First-principles data

formula  space group  functional  result
SrPtCuIn5  Imm2  DFT-r2SCAN  electrons per atom (filled shells, In 5p) 2.2; band centre from the Fermi level (filled shells, In 5p) -3.41 eV
ordered Ba0.5Sr0.5ZnF4  I-4  DFT-r2SCAN  electrons per atom (filled shells, Ba 5p) 5.9; band centre from the valence band top (filled shells, Ba 5p) -8.60 eV; electrons per atom (filled shells, Zn 3d) 9.9; band centre from the valence band top (filled shells, Zn 3d) -2.60 eV; electrons per atom (filled shells, F 2p) 5.8; band centre from the valence band top (filled shells, F 2p) -1.76 eV
CH8BeF4LiNO  P21/c  r2SCAN+rVV10  electrons per atom (filled shells, C 2p) 3.2; band centre from the valence band top (filled shells, C 2p) -3.68 eV; electrons per atom (filled shells, O 2p) 5.1; band centre from the valence band top (filled shells, O 2p) -2.30 eV; electrons per atom (filled shells, N 2p) 4.1; band centre from the valence band top (filled shells, N 2p) -6.24 eV
Pd12AlSb3  P4/mmm  DFT-r2SCAN  electrons per atom (filled shells, Pd 4d) 9.4; band centre from the Fermi level (filled shells, Pd 4d) -3.15 eV; electrons per atom (filled shells, Al 3p) 1.9; band centre from the Fermi level (filled shells, Al 3p) -4.18 eV; electrons per atom (filled shells, Sb 5s) 1.6; band centre from the Fermi level (filled shells, Sb 5s) -10.12 eV
Tl3Pu2VS6  C2/m  DFT-r2SCAN  electrons per atom (filled shells, V 3d) 3.6; band centre from the Fermi level (filled shells, V 3d) -1.74 eV; electrons per atom (filled shells, S 3p) 4.6; band centre from the Fermi level (filled shells, S 3p) -3.06 eV
NaPb2ScO6  R3  DFT-r2SCAN  electrons per atom (filled shells, O 2p) 4.9; band centre from the valence band top (filled shells, O 2p) -1.46 eV
Mg3NbPt4  P4/mmm  DFT-r2SCAN  electrons per atom (filled shells, Nb 4d) 4.2; band centre from the Fermi level (filled shells, Nb 4d) -2.66 eV; electrons per atom (filled shells, Pt 5d) 9.2; band centre from the Fermi level (filled shells, Pt 5d) -3.57 eV
KLaTiO4  P4/nmm  DFT-r2SCAN  electrons per atom (filled shells, Ti 3d) 2.0; band centre from the valence band top (filled shells, Ti 3d) -2.81 eV; electrons per atom (filled shells, O 2p) 4.9; band centre from the valence band top (filled shells, O 2p) -1.77 eV